Calculated properties

Formula & Symmetry & System & Functional & Remark & Result \\
\hline
Pb$_2$BiTaO$_6$ (lead bismuth tantalum oxide) & R$\bar{3}$ & uniaxial [11$\bar{2}$0] strain of +2%, laterally clamped & PBE & - & mean distance to the nearest neighbour 2.170 Å; shortest distance from O to its first shell of neighbours 2.014 Å; longest distance from O to its first shell of neighbours 2.027 Å \\
MoSnS$_3$Se & P3m1 & with the lattice vectors of MoReS$_3$Se & PBE+D3(BJ) & - & mean distance to the nearest neighbour 2.496 Å; mean distance from the Sn site to its 6 nearest neighbours 2.608 Å \\
ZrWSi$_4$ (zirconium tungsten silicide) & F222 & with the lattice vectors of TiWSi$_4$ & PBE & - & mean distance to the nearest neighbour 2.513 Å; mean distance from the Zr site to its 14 nearest neighbours 2.823 Å \\
PdNiSi$_2$ (palladium nickel silicide) & Pmn2$_1$ & +2% biaxial strain parallel to (010), zero out-of-plane strain & LDA & - & mean distance to the nearest neighbour 2.346 Å; shortest distance from Pd to its first shell of neighbours 2.335 Å; longest distance from Pd to its first shell of neighbours 2.840 Å \\
NbWMo$_2$S$_8$ (niobium tungsten molybdenum sulfide) & Imm2 & +3% biaxial strain parallel to (010), zero out-of-plane strain & PBE+D3(BJ) & - & mean distance to the nearest neighbour 2.430 Å; shortest distance from Nb to its first shell of neighbours 2.457 Å; longest distance from Nb to its first shell of neighbours 2.478 Å \\
matlockite-type SrFBr & P4/nmm & [001]–[110] shear strain: +5.4% & PBEsol & - & mean distance to the nearest neighbour 2.692 Å; shortest distance from F to its first shell of neighbours 2.473 Å; longest distance from F to its first shell of neighbours 2.516 Å \\
ScIn$_4$GaN$_6$ (scandium indium gallium nitride) & C2/m & -2.4% biaxial strain parallel to (001), zero out-of-plane strain & PBEsol & - & mean distance to the nearest neighbour 2.196 Å; shortest distance from In to its first shell of neighbours 2.236 Å; longest distance from In to its first shell of neighbours 2.323 Å \\
GeHf2O6 & C2 & - & PBEsol & doubtful & mean distance to the nearest neighbour 1.825 Å \\
Hf$_4$CN$_3$ & Cmmm & with the lattice vectors of Ti$_4$CN$_3$ & PBEsol & - & mean distance to the nearest neighbour 2.111 Å; mean distance from the Hf site to its 6 nearest neighbours 2.113 Å \\
iron diantimonide (FeSb$_2$) & Pnnm & -2.25% biaxial strain parallel to (010), zero out-of-plane strain & PBEsol & - & mean distance to the nearest neighbour 2.500 Å; shortest distance from Sb to its first shell of neighbours 2.500 Å; longest distance from Sb to its first shell of neighbours 2.513 Å \\
LuGaGe (lutetium gallium germanide) & Imma & with the lattice vectors of LuGaSn & PBE & - & mean distance to the nearest neighbour 2.877 Å; mean distance from the Ge site to its 12 nearest neighbours 3.198 Å \\
Y$_2$Sc$_4$InN$_7$ (yttrium scandium indium nitride) & I4mm & [100]–[001] shear strain: +2.25% & PBEsol & - & mean distance to the nearest neighbour 2.220 Å; shortest distance from Sc to its first shell of neighbours 2.138 Å; longest distance from Sc to its first shell of neighbours 2.447 Å \\